According to PBE0@PBE, BeTe (space group F-43m) has a calculated largest E$_{g}$ near the Fermi energy of 3.311 eV and a calculated HOMO-LUMO gap of 3.311 eV. When BeTe (F-43m) is measured, the band gap is 2.8 eV.
According to HSE06@PBE, LuGaO3 (space group C2/m) has a calculated largest E$_{g}$ near the Fermi energy of 4.783 eV and a calculated HOMO-LUMO gap of 4.783 eV.